Calculated properties

r2SCAN predicts that trigonal Al4 P3 Sb1 [P3m1] has a calculated band gap of 0.62 eV.

HISS+SOC predicts that SnSbSe3 [R-3] (remark: doubtful: so small a gap may close between the k-points) has a calculated band gap of 0.10 eV.

PBEsol gives tetragonal beryllium mercury telluride (BeHg3Te4) [P-4m2] a calculated band gap of 0.00 eV.

LDA predicts that cubic B3 Ba4 N6 Na1 [Im-3m] has a calculated band gap of 2.04 eV.

r²SCAN+SOC gives trigonal cesium zinc gallium fluoride (CsZnGaF6) [P312] (using the CsZnAlF6 cell parameters) a calculated band gap of 5.81 eV.

vdW-DF-C09 gives Na3AlP2 [Ibam] a calculated band gap of 1.44 eV.

SCAN gives tetragonal silver telluride (Ag3Te2) [P4mm] a calculated band gap of 0.00 eV.

r²SCANh gives trigonal Cd4 S5 Se3 Zn4 [P3m1] (using the Mg4Zn4S5Se3 cell parameters) a calculated band gap of 1.81 eV.

vdW-DF-cx predicts that monoclinic Br1 Cl2 H1 K4 [P2/m] has a calculated band gap of 3.98 eV.

AM05 predicts that tetragonal Ni-Co-Pd compound NiCo2Pd [P4mm] has a calculated band gap of 0.00 eV.

mBJ gives trigonal barium strontium arsenide (Ba2SrAs2) [P-3m1] (+1.5% isotropic strain within the (0001) plane) a calculated band gap of 0.98 eV.

HSE06 gives monoclinic As1 Mg4 Pd6 Sb1 [C2/m] a calculated band gap of 0.00 eV.

HSE06 gives rhombohedral As1 Lu1 O1 Zn1 [R-3m] a calculated band gap of 1.10 eV.

r2SCAN gives monoclinic Ta-Nb-W compound Ta2Nb3W [Cm] a calculated band gap of 0.00 eV.

DSH gives trigonal lead zinc iodide (Pb2ZnI6) [P-31m] (using the Pb2CdI6 cell parameters) a calculated band gap of 3.70 eV.

LDA predicts that monoclinic In1 S4 Sb1 [P2/m] (uniaxial [010] strain of -1.5%, laterally clamped) has a calculated band gap of 0.19 eV.

HISS gives rhombohedral potassium scandium sulfide (KScS2) [R-3m] a calculated band gap of 3.32 eV.

HSE06 gives orthorhombic perovskite SrZrO3 [Pnma] (-1% isotropic strain within the (001) plane) a calculated band gap of 5.36 eV.

HSE06 predicts that rhombohedral C2 Ge3 Si5 [R3m] (pressure: 2 GPa) has a calculated band gap of 0.00 eV.

r²SCAN+D3(BJ) predicts that Hf3STe4Se [P1] (remark: doubtful: the gap is so narrow that the bands may be crossed or inverted) has a calculated band gap of 0.14 eV.

HSE06 gives tetragonal Ta-In compound Ta8In [I4/mmm] (using the Ta8Al cell parameters) a calculated band gap of 0.00 eV.

BEEF-vdW predicts that rhombohedral Mg-Rh-In compound Mg2RhIn3 [R-3m] has a calculated band gap of 0.00 eV.

DD-RSH-CAM gives Ga2AlAs3 [C222] a calculated band gap of 1.82 eV.

LDA+U gives orthorhombic Cd2 S3 Se1 Zn2 [Pmm2] a calculated band gap of 0.91 eV.